According to PBE0-D3(BJ)/SMD//B3LYP-D4 with no outer waters, the aqueous conversion of [VO(NH2OH)(H2O)4]²⁺ (distorted octahedral, doublet, ligand bound by 1 O on N, protonated at amine N) to [VO(NH2OH)(H2O)3]²⁺ (trigonal bipyramidal, doublet, ligand bound by 1 O on N, protonated at amine N) (balanced by liquid water; ligand, in any protonation state: hydroxylamine) (remark: not checked against measurements) has a standard Gibbs energy change (ΔG°, 25 °C) of 7.8 kJ/mol.
According to r²SCAN-D4/SMD//B3LYP-D4, the aqueous cleavage of the Si-Ge bond of SiH(OH)2-GeH3 (a cluster model of SiGe) by HF with H3O⁺ (3 further explicit waters, etchant at 1 mol/L, its parts already together, associative path) (remark: this method missed its lab check; the change with temperature is unreliable; ωB97M-V's barriers for Ge and SiGe are far above those from measured etch rates) has a log10 k (Eyring, per bond, k in s⁻¹, 80 °C, 1 M preassociated etchant) of 0.2.
At the HSE06 level, substitutional Ca on the Ga site neighboring substitutional Ca on the Ga site in wurtzite gallium nitride (space group P63mc) (charge -1, spin 1/2, about Cs symmetry, nucleus: Ca with 5 N at 2.20 to 2.93 Å, part of the defect, 2.29 Å from the atom with the most spin) (remark: the isotropic part lacks core polarization) shows a principal ⁴³Ca hyperfine coupling smallest in magnitude of 1.42 MHz, an intermediate-magnitude principal value of the ⁴³Ca hyperfine tensor of 1.70 MHz and a largest-magnitude principal value of the ⁴³Ca hyperfine tensor of -4.45 MHz.
At the HSE06 ΔSCF on r²SCAN+rVV10 geometries level, a surface Hf atom (bonded to 3 O and 4 F, and to N of the adsorbate; 2.0 Å below the adsorbate-free surface's top heavy atom) beside intact adsorbed HNMe2 on fluorinated (-111) face of monoclinic-phase HfO2 carrying 18.3 fluorine atoms per square nanometer (adsorbed at a surface density of 0.76 × 10¹⁴ per cm²) (remark: its lab check passed, but had no case like this; the surface is metastable, as it has a lower form; its calibration, in a metal, may not carry over; a bond of the surface opens; less sure for a transition metal in a compound) shows a Hf 4f7/2 binding energy (referenced to the vacuum level of the adsorbate-free surface, calibrated to one measured line) of 24.91 eV.
According to r²SCAN with a full core hole, an O atom (neighbours Ga at 1.87 Å (which has 4 O), Ga at 1.89 Å (4 O), Ga at 1.91 Å (3 O); 2.98 Å from the defect) at an O vacancy (charge 0; the missing O was bonded to 1 Ga and 2 Zn; nearest metals Ga at 1.4 Å, Zn at 1.5 Å, Zn at 1.8 Å, Ga at 3.3 Å and Ga at 3.4 Å) in amorphous Ga-Zn oxide (Ga:Zn = 1:1) (1 eV broadening, energy scale calibrated to ZnO's measured peak) (remark: such values missed their lab check; a learned potential made the glass) has an onset energy of the oxygen K-edge NEXAFS spectrum at the 0.25 Mb level of 532.70 eV, an intensity-weighted mean energy of the O K-edge absorption (528–548 eV) of 538.72 eV and an O K-edge NEXAFS peak energy (sole peak) of 537.5 eV.
At the PBEsol level, S diffusion along a Σ9 symmetric tilt grain boundary in bcc Mo with (114) boundary plane and [1-10] tilt axis (remark: the same calculation in r2SCAN missed its lab check; may depend on the cell's width) shows a Q = E_f + E_m along [22-1] (E_f = 0 if no defect must form) of 3.06 eV, an activation energy in the easiest direction minus the bulk value of -1.83 eV and a Q_gb,min − Q_bulk + E_seg of -4.38 eV.
At the r²SCAN-D4/SMD//B3LYP-D4 level, the aqueous cleavage of the Si-H bond of Si(CH3)3-H (a cluster model of hydrogen-rich SiC or SiCO) by OH⁻ (3 further explicit waters, etchant at 1 mol/L, associative path) (remark: this method missed its lab check; the change with temperature is unreliable) shows a log10 of the pseudo-first-order Eyring rate constant per bond in s⁻¹ at 80 °C and 1 mol/L etchant of -0.5.
At the r²SCAN level, Li on Zr's site in monoclinic ZrO2 (space group P21/c) (charge -1) shows a q_Bader(Zr) for one atom 3.7 Å from the defect center of 2.62 e.
At the HSE06 on r²SCAN geometries level, an O atom (bonded to 3 In and 1 Ga; 3.07 Å from the defect) at interstitial H (charge -1; as H on metal; nearest metals In at 1.8 Å, Zn at 2.7 Å, In at 2.9 Å, In at 3.3 Å and Ga at 3.3 Å) in a-In–Ga–Zn–O with cation ratio In:Ga:Zn = 10:1:1 (remark: such values missed their lab check; a learned potential made the glass; the structure isn't a minimum in HSE06; usually not the lowest form at this charge) shows a ¹⁷O NMR quadrupolar coupling parameter C_Q of -2.79 MHz.
According to B3LYP-D4/C-PCM, the third transition state in the aqueous cleavage of the Si-Ge bond of SiH2(GeH3)-GeH3 (a cluster model of SiGe) by water (6 further explicit waters, in pure water, associative path; at this point: 2 H transfers) has a Si–Ge_LG distance (LG: leaving group) of 4.247 Å and a magnitude of the unstable-mode frequency of 1106 cm⁻¹.
According to r²SCAN, a substitutional As impurity neighboring a substitutional Be impurity in diamond (carbon) (lowest-energy structure taken separately for each charge) has a (0/+) defect level above the top of the valence band of 1.08 eV, a pressure derivative of the (+1/0) level position above the valence-band maximum of 11 meV/GPa and a pressure coefficient of E_C − ε(+1/0) of -6 meV/GPa.
At the rev-vdW-DF2 level, S diffusing inward at the Si-terminated MnP-type RhSi(011) surface (axes b < a < c, 1.3 S atoms/nm², from its most stable site up to 2.15 Å deep to that 2.15 to 4.3 Å deep) (remark: not checked against measurements; metastable, as a structure with a displaced host atom lies over 1 eV lower; a whole plane shifted sideways, so it may depend on the slab's size; a lower route may have been missed; the saddle leads to a state with a displaced host atom; not the effective barrier, as the route passes a lower minimum that would trap the atom) shows an E_TS − E_IS without zero-point energy of 1.84 eV.
According to PBEsol on r²SCAN+rVV10 geometries, a shorted capacitor of polar (Pca21) Hf0.5Zr0.5O2 (111) between Ru(0001) electrodes (6 cation planes thick, ordered alloy, hcp Ru strained to fit the film, abrupt single-domain model, polarization counted from cubic fluorite, with Ta in place of the metal of the electrode's first plane at its top interface, at the bottom electrode) (remark: the same calculation in r2SCAN+rVV10 missed its lab check; an electrode reconstructed; includes any change in the interface's bonding) has a switching-induced shift of the electron injection barrier (P away from minus toward the electrode) of -0.25 eV.
According to r²SCAN+rVV10//rev-vdW-DF2, HCN_ads → CN_ads + H_ads on aluminum-terminated NiAl(100) (remark: the same calculation in rev-vdW-DF2 missed its lab check) has an activation energy from the adsorbed reactant of 1.15 eV and a transition-state energy relative to the gas-phase reactant of -1.41 eV.
According to r²SCAN, a Ga atom (bonded to 5 O; 3.77 Å from the defect) at an O vacancy (charge +2; the missing O was bonded to 4 In; nearest metals In at 2.3 Å, In at 2.3 Å, In at 2.5 Å, In at 2.7 Å and Ga at 3.8 Å) in amorphous In-Ga oxide (In:Ga = 2:1) (remark: not checked against measurements; a learned potential made the glass; without the cell's charged background, about 0.2 eV higher per unit of positive charge; with the core hole its sign may differ) has an initial-state gallium 1s core-electron binding energy minus its mean value in the film without defects of -0.05 eV and a change in the atom's initial-state Ga 1s binding energy on introducing the defect of 0.03 eV.
According to PBEsol, the band of the Si-O stretch of OH bonded to Si (mixed with the bend of OH bonded to Si; motion of the slab's own bonds; 8 modes per cell) at the reacting site before the step O-H* + HfI4 → O-HfI3* + HI on (101) surface of α-cristobalite SiO2 with 4.9 Q³ silanols/nm² (slab model with a cell area of 1.6 nm²) (remark: not checked against measurements; rough, from few k-points) has an absolute IR intensity A per cell (E ∥ surface, both directions summed) of 960 km/mol.
According to ωB97X-D3(BJ), the transition state of the gas-phase silylation TaH3Cp2 + Si2H6 → TaH2(SiH3)Cp2 + SiH4 (on the singlet potential energy surface) has a Si-H distance (forming bond) of 1.86 Å and a Mayer bond order of the forming Si-H bond of 0.25.
According to a mean-field microkinetic model on rev-vdW-DF2 (worse than guessing on published processes), thermal ALD of MoSi2 on Si-terminated hexagonal MoSi2(10-11) from MoF6, then SiH3N(CH3)2 (doses: 10 Pa for 2 s then 100 Pa for 10 s, with 5 s purges) (remark: this model missed its lab check; saturation is unsure, as dense layers rebuild the surface; self-limited growth, off the film's composition, with solid C favoured; not yet steady) has a net growth per cycle (GPC) of Mo at 200 °C of 0.27 atoms/nm² and a net growth per cycle (GPC) of Si at 200 °C of 0.084 atoms/nm².
According to binary-encounter-Bethe (BEB) theory on G0W0 levels//ωB97X-D3(BJ), gaseous InMe(AsH3) (name: (arsine)(methyl)indium) (remark: this method missed its lab check) has a maximum total electron-impact ionization cross section of 14.1 Å².
At the r²SCAN+rVV10 level, a gain peak (mostly the N-H stretch of weakly hydrogen-bonded NH bonded to two Si) in the infrared difference spectrum (after less before, reacting groups only, field normal to the surface, 20 cm-1 line width) of the step N-H* + SiHCl3 → N-SiHCl2* + HCl on (0001) surface of β-Si3N4 bearing 6.0 NH2 and 6.0 NH per square nanometer (slab model with a cell area of 1.5 nm²) (remark: not checked against measurements; the product may have lower forms) shows a ΔI_IR gained per cell (equal-height single line) of 13 km/mol.
According to r²SCAN+rVV10, the ligand transfer F* + SiBr4 → Br* + SiFBr3, which hands Br to a top Al atom (originally bonded to 2 O and 2 F) on amorphous Al2O3 with 7.2 F per nm² (1.11 nm² cell) (remark: one patch of a glass that a learned potential made; the surface is metastable, as it has a lower form) has a zero-point energy contribution to the activation energy from the adsorbed state of -0.01 eV, a zero-point correction to the apparent activation barrier, measured from the separated reactants of 0.00 eV, a zero-point correction to the adsorption energy before reaction of 0.01 eV and a ZPVE correction to ΔE_rxn (separated products relative to separated reactants) of 0.01 eV.
At the r²SCAN level, substitutional Cl on the C site neighboring substitutional P on the Si site in 4H-silicon carbide (4H polytype, charge +2, Cs symmetry, local vibrational mode: the 3rd highest of 3, mostly of atoms other than the defect's P, in a phonon gap) (remark: its lab check passed, but had no case like this) shows a harmonic frequency of 667 cm⁻¹.
According to HSE06, N substituting for O near the a-SiO2/a-InGaZnO4 interface (2.5 Å into the amorphous InGaZnO4 from interface 1, at a site bonded to 1 Ga + 1 In + 1 Zn, Fermi level at the VBM of amorphous InGaZnO4, against N2 molecules and O2 molecules) (remark: one site in one model; includes a wider rearrangement of the stack; not converged with the cell's size; not checked against measurements) has a defect formation energy in charge state +2 of 0.86 eV and a defect formation energy in charge state +1 of 3.30 eV.
According to r²SCAN, a substitutional Bi impurity neighboring the F interstitial in diamond cubic silicon (space group Fd-3m) (net magnetization 0 μB (q = +2), 1 μB (q = +1)) (remark: one charge is never the lowest (negative U); the pair isn't bound at some charges; such energies were too low in their lab check) has an E_abs for electron photoemission to the conduction band from q = +1 (vertical) of 0.40 eV and a photon energy of vertical emission on hole capture at charge +1, if radiative of 0.38 eV.